Simulation summary

[r2SCAN] Cu(Ru) alloy at 550 K: grain-boundary segregation free energy ΔG_seg = -0.175 eV, ΔE_seg (deepest site) = -0.251 eV, ΔV per solute atom = 3.06 Å³